First-principles data

Within r2SCAN+rVV10, trigonal molybdenum sulfide selenide (#164) (at 300 kelvin) is found to have a median speed (heat carriers along the best direction) of 2.8 km/s and a median lifetime (heat carriers along the best direction) of 33 ps. triclinic Cu1 F6 V1 (#2) (at 300 kelvin) was studied in DFT-r2SCAN, where its median speed (heat carriers along the best direction) equals 2.3 km/s and its median lifetime (heat carriers along the best direction) equals 4.4 ps. Within r2SCAN+U, trigonal Ba1 Mn1 O6 Te1 (#149) (at 600 kelvin) is found to have a median speed (heat carriers along the best direction) of 2.0 km/s and a median lifetime (heat carriers along the best direction) of 4.5 ps. β-zirconium nitride chloride (at 600 kelvin) was studied in r2SCAN+rVV10, where its median speed (heat carriers along the best direction) equals 2.9 km/s and its median lifetime (heat carriers along the best direction) equals 4.9 ps.